the gas-phase dissociation SnClBr → SnBr + Cl | r²SCAN-D4//ωB97X-D3(BJ) (remark: not checked against measurements) | ΔE_diss(0 K) 3.93 eV
gas-phase dissociation AlMe2I → AlMeI + CH3 | r²SCAN-D4//ωB97X-D3(BJ) (remark: not checked against measurements) | ΔE_diss(0 K) 3.20 eV
gas-phase TiCl3(NC4H8) fragmentation yielding TiCl3 and NC4H8, ligand: pyrrolidino | r²SCAN-D4//ωB97X-D3(BJ) (remark: not checked against measurements) | ΔE_diss(0 K) 3.17 eV
gas-phase dissociation Me2CO → CH3C(O)CH2 + H, parent molecule: acetone | ωB97M-V//ωB97X-D3(BJ) (remark: not checked against measurements) | ΔE_diss(0 K) 4.08 eV
the gas-phase dissociation C2HCl3 → CCl2CCl + H, parent molecule: trichloroethylene | r²SCAN-D4//ωB97X-D3(BJ) (remark: not checked against measurements) | ΔE_diss(0 K) 4.46 eV
gas-phase Fe(CO)3(NH3) fragmentation yielding Fe(CO)3 and NH3 | B2GP-PLYP-D3(BJ)//ωB97X-D3(BJ) (remark: not checked against measurements; spin-contaminated) | ΔE_diss(0 K) 0.85 eV
dissociation of GeHCl into GeCl and H in the gas phase | B2GP-PLYP-D3(BJ)//ωB97X-D3(BJ) (remark: not checked against measurements) | ΔE_diss(0 K) 2.70 eV
the gas-phase dissociation IrH(CO)2 → Ir(CO)2 + H | B2GP-PLYP-D3(BJ)//ωB97X-D3(BJ) (remark: not checked against measurements; includes a large, rough spin-orbit shift) | ΔE_diss(0 K) 2.76 eV
gas-phase dissociation GaMe(vinyl) → GaMe + C2H3 | r²SCAN-D4//ωB97X-D3(BJ) (remark: not checked against measurements) | ΔE_diss(0 K) 1.76 eV
Ti(OH) → Ti + OH (gas phase) | CCSD(T)//ωB97X-D3(BJ) (remark: not checked against measurements; a ground state's spin is unsure) | ΔE_diss(0 K) 4.37 eV
gas-phase Mo(CO)(NH3) fragmentation yielding Mo(CO) and NH3 | B2GP-PLYP-D3(BJ)//ωB97X-D3(BJ) (remark: not checked against measurements) | ΔE_diss(0 K) 1.16 eV
dissociation of AlH2(CF3) into AlH(CF3) and H in the gas phase | PBE0-D3(BJ)//ωB97X-D3(BJ) (remark: not checked against measurements) | ΔE_diss(0 K) 3.37 eV
gas-phase dissociation ZrCp(OH) → Zr(OH) + Cp | B2GP-PLYP-D3(BJ)//ωB97X-D3(BJ) (remark: not checked against measurements; spin-contaminated) | ΔE_diss(0 K) 4.75 eV
dissociation of CF3CH2I into CF3CH2 and I in the gas phase, parent molecule: 1,1,1-trifluoro-2-iodoethane | B2GP-PLYP-D3(BJ)//ωB97X-D3(BJ) (remark: not checked against measurements) | ΔE_diss(0 K) 2.24 eV
gas-phase dissociation FeCp → Fe + Cp | PBE0-D3(BJ)//ωB97X-D3(BJ) (remark: not checked against measurements; a ground state's spin is unsure) | ΔE_diss(0 K) 2.68 eV
the gas-phase dissociation nPrCOOH → CH3CH2CH2CO + OH, parent molecule: butyric acid | B2GP-PLYP-D3(BJ)//ωB97X-D3(BJ) (remark: not checked against measurements) | ΔE_diss(0 K) 4.55 eV
gas-phase dissociation RuCpMe(CO) → RuMe(CO) + Cp | PBE0-D3(BJ)//ωB97X-D3(BJ) (remark: not checked against measurements) | ΔE_diss(0 K) 3.64 eV
dissociation of IrO2I into IrO2 and I in the gas phase | CCSD(T)//ωB97X-D3(BJ) (remark: not checked against measurements; some of this molecule's thresholds have a large triples correction) | ΔE_diss(0 K) 2.56 eV
gas-phase dissociation BH3(NHMe2) → BH2(NHMe2) + H | CCSD(T)//ωB97X-D3(BJ) (remark: not checked against measurements) | ΔE_diss(0 K) 4.32 eV
gas-phase dissociation Ga(allyl)2 → Ga(allyl) + allyl | r²SCAN-D4//ωB97X-D3(BJ) (remark: not checked against measurements) | ΔE_diss(0 K) 0.52 eV
gas-phase dissociation Si(O)HMe → Si(O)Me + H | PBE0-D3(BJ)//ωB97X-D3(BJ) (remark: not checked against measurements) | ΔE_diss(0 K) 3.41 eV
gas-phase dissociation AlH3(NEtMe2) → AlH2(NEtMe2) + H | PBE0-D3(BJ)//ωB97X-D3(BJ) (remark: not checked against measurements) | ΔE_diss(0 K) 3.53 eV
gas-phase RuCl(CO)3 fragmentation yielding RuCl(CO)2 and CO | CCSD(T)//ωB97X-D3(BJ) (remark: not checked against measurements) | ΔE_diss(0 K) 1.16 eV
dissociation of RhOCl into RhCl and O in the gas phase | B2GP-PLYP-D3(BJ)//ωB97X-D3(BJ) (remark: not checked against measurements) | ΔE_diss(0 K) 4.05 eV
gas-phase dissociation Ni(EtCp) → Ni + EtCp | ωB97M-V//ωB97X-D3(BJ) (remark: not checked against measurements; unsure, as CCSD(T) disagrees) | ΔE_diss(0 K) 2.81 eV
dissociation of IrOI into IrI and O in the gas phase | PBE0-D3(BJ)//ωB97X-D3(BJ) (remark: not checked against measurements; a ground state's spin is unsure) | ΔE_diss(0 K) 4.78 eV
the gas-phase dissociation SiF2(NEt2) → SiF(NEt2) + F | CCSD(T)//ωB97X-D3(BJ) (remark: not checked against measurements) | ΔE_diss(0 K) 4.47 eV
gas-phase Hf(NCO)2 fragmentation yielding Hf(NCO) and NCO | r²SCAN-D4//ωB97X-D3(BJ) (remark: not checked against measurements) | ΔE_diss(0 K) 5.40 eV
the gas-phase dissociation Si(NsBu2) → Si + NsBu2 | r²SCAN-D4//ωB97X-D3(BJ) (remark: not checked against measurements) | ΔE_diss(0 K) 3.65 eV
gas-phase dissociation SiH3Et → SiH3 + C2H5 | ωB97M-V//ωB97X-D3(BJ) (remark: not checked against measurements) | ΔE_diss(0 K) 3.62 eV
the gas-phase dissociation CH2FCH=CH2 → CH2FCCH2 + H, parent molecule: 3-fluoropropene | ωB97M-V//ωB97X-D3(BJ) (remark: not checked against measurements) | ΔE_diss(0 K) 4.64 eV
gas-phase dissociation SiCl2(PMe3) → SiCl(PMe3) + Cl | CCSD(T)//ωB97X-D3(BJ) (remark: not checked against measurements) | ΔE_diss(0 K) 4.19 eV